Computed values

When zinc-blende ZnSe (F-43m) (+1.2% shear strain between [110] and [001]) is calculated with DFT-PBEsol, the ΔE vs. the undeformed cell is 0.398 meV atom⁻¹ and the shearing stress is 0.477 GPa.